Calculated properties

We ran HSE06 on a Ti interstitial in β-silicon nitride (charge +2, spin 1, about S6 symmetry, nucleus: N with 3 Si at 1.77 to 1.78 Å and 1 Ti at 2.39 Å, 2.39 Å from the atom with the most spin, mean of 6 alike) and found that its principal ¹⁴N hyperfine value (smallest in size) is -0.42 MHz, its principal ¹⁴N hyperfine value (middle in size) is -0.63 MHz, its principal ¹⁴N hyperfine value (largest in size) is -0.99 MHz and its core-polarization part of the isotropic ¹⁴N hyperfine coupling is 0.25 MHz.